{"formula": "CH3F adsorbate on NiAl(100), Al-terminated", "xc": "detailed balance with unit sticking on optB88-vdW//rev-vdW-DF2", "remark": "the same calculation in rev-vdW-DF2 missed its lab check on binding energies", "log10 of the thermal desorption rate constant k_des in s⁻¹ at 200 °C": 10.7, "log10 of the thermal desorption rate constant k_des in s⁻¹ at 300 °C": 11.4, "log10 of the thermal desorption rate constant k_des in s⁻¹ at 400 °C": 11.8}
{"formula": "P(CH3)3 adsorbed on Al/Cu-terminated η2-CuAl(001) (axes b < c < a)", "xc": "detailed balance with unit sticking on RPBE//rev-vdW-DF2", "remark": "the same calculation in rev-vdW-DF2 missed its lab check on binding energies", "log10 of the thermal desorption rate constant k_des in s⁻¹ at 200 °C": 10.6, "log10 of the thermal desorption rate constant k_des in s⁻¹ at 300 °C": 11.5, "log10 of the thermal desorption rate constant k_des in s⁻¹ at 400 °C": 12.1}
{"formula": "Al(C2H5)2Cl on Al/Ru-terminated RuAl(110)", "xc": "detailed balance with unit sticking on RPBE//rev-vdW-DF2", "remark": "the same calculation in rev-vdW-DF2 missed its lab check on binding energies; some starts fell apart, so it may be short-lived", "log10 of the thermal desorption rate constant k_des in s⁻¹ at 200 °C": 11.2, "log10 of the thermal desorption rate constant k_des in s⁻¹ at 300 °C": 12.5, "log10 of the thermal desorption rate constant k_des in s⁻¹ at 400 °C": 13.5}
{"formula": "CH3CH2CH2N(CH3)CH3 adsorbate on Ni2Al3(10-11), Al-terminated", "xc": "detailed balance with unit sticking on r2SCAN+rVV10//rev-vdW-DF2", "remark": "the same calculation in rev-vdW-DF2 missed its lab check on binding energies", "log10 of the thermal desorption rate constant k_des in s⁻¹ at 200 °C": 5.5, "log10 of the thermal desorption rate constant k_des in s⁻¹ at 300 °C": 7.5, "log10 of the thermal desorption rate constant k_des in s⁻¹ at 400 °C": 9.0}
{"formula": "SiHI3(ads) on the mixed Mo–Si termination of tetragonal MoSi2(110)", "xc": "detailed balance with unit sticking on r2SCAN+rVV10//rev-vdW-DF2", "remark": "the same calculation in rev-vdW-DF2 missed its lab check on binding energies; some starts fell apart, so it may be short-lived", "log10 of the thermal desorption rate constant k_des in s⁻¹ at 200 °C": -13.6, "log10 of the thermal desorption rate constant k_des in s⁻¹ at 300 °C": -8.2, "log10 of the thermal desorption rate constant k_des in s⁻¹ at 400 °C": -4.4}
{"formula": "Al(N(CH3)2)2(iPr-amd) adsorbed on Al/Cu-terminated θ-CuAl2(101)", "case": "iPr-amd: N,N'-diisopropylacetamidinate", "xc": "detailed balance with unit sticking on optB88-vdW//rev-vdW-DF2", "remark": "the same calculation in rev-vdW-DF2 missed its lab check on binding energies", "log10 of the thermal desorption rate constant k_des in s⁻¹ at 200 °C": 0.8, "log10 of the thermal desorption rate constant k_des in s⁻¹ at 300 °C": 4.5, "log10 of the thermal desorption rate constant k_des in s⁻¹ at 400 °C": 7.1}
{"formula": "CH3I adsorbate on Mo5Si3(110), Si-terminated", "xc": "detailed balance with unit sticking on optB88-vdW//rev-vdW-DF2", "remark": "the same calculation in rev-vdW-DF2 missed its lab check on binding energies", "log10 of the thermal desorption rate constant k_des in s⁻¹ at 200 °C": 6.6, "log10 of the thermal desorption rate constant k_des in s⁻¹ at 300 °C": 8.0, "log10 of the thermal desorption rate constant k_des in s⁻¹ at 400 °C": 9.1}
{"formula": "ZrF3 on aluminum-terminated D0₂₃-structured ZrAl3(110)", "xc": "detailed balance with unit sticking on rev-vdW-DF2", "remark": "this method missed its lab check on binding energies", "log10 of the thermal desorption rate constant k_des in s⁻¹ at 200 °C": -10.1, "log10 of the thermal desorption rate constant k_des in s⁻¹ at 300 °C": -5.3, "log10 of the thermal desorption rate constant k_des in s⁻¹ at 400 °C": -1.9}
{"formula": "SiCl3F on Si/Ti-terminated Ti5Si3(0001)", "xc": "detailed balance with unit sticking on r2SCAN+rVV10//rev-vdW-DF2", "remark": "the same calculation in rev-vdW-DF2 missed its lab check on binding energies; run without spin, with rev-vdW-DF2's change with spin added; the program warned about an electronic state", "log10 of the thermal desorption rate constant k_des in s⁻¹ at 200 °C": -8.2, "log10 of the thermal desorption rate constant k_des in s⁻¹ at 300 °C": -4.0, "log10 of the thermal desorption rate constant k_des in s⁻¹ at 400 °C": -1.0}
{"formula": "HfI4 on Hf/N-terminated HfN(100)", "xc": "detailed balance with unit sticking on r2SCAN+rVV10//rev-vdW-DF2", "remark": "the same calculation in rev-vdW-DF2 missed its lab check on binding energies", "log10 of the thermal desorption rate constant k_des in s⁻¹ at 200 °C": -39.3, "log10 of the thermal desorption rate constant k_des in s⁻¹ at 300 °C": -29.3, "log10 of the thermal desorption rate constant k_des in s⁻¹ at 400 °C": -22.3}
{"formula": "CF3C(O)CCOH adsorbed on the Rh(100) surface", "xc": "detailed balance with unit sticking on r2SCAN+rVV10//rev-vdW-DF2", "remark": "the same calculation in rev-vdW-DF2 missed its lab check on binding energies", "log10 of the thermal desorption rate constant k_des in s⁻¹ at 200 °C": -34.6, "log10 of the thermal desorption rate constant k_des in s⁻¹ at 300 °C": -25.0, "log10 of the thermal desorption rate constant k_des in s⁻¹ at 400 °C": -18.4}
{"formula": "SiCl3I adsorbed on Ni/Si-terminated NiSi(010) (axes b < a < c)", "xc": "detailed balance with unit sticking on rev-vdW-DF2", "remark": "this method missed its lab check on binding energies", "log10 of the thermal desorption rate constant k_des in s⁻¹ at 200 °C": 10.6, "log10 of the thermal desorption rate constant k_des in s⁻¹ at 300 °C": 11.6, "log10 of the thermal desorption rate constant k_des in s⁻¹ at 400 °C": 12.2}
{"formula": "SiF3N(CH3)2 adsorbed on Si-terminated ZrSi2(021) (axes c < a < b)", "xc": "detailed balance with unit sticking on rev-vdW-DF2", "remark": "this method missed its lab check on binding energies", "log10 of the thermal desorption rate constant k_des in s⁻¹ at 200 °C": 12.0, "log10 of the thermal desorption rate constant k_des in s⁻¹ at 300 °C": 12.7, "log10 of the thermal desorption rate constant k_des in s⁻¹ at 400 °C": 13.2}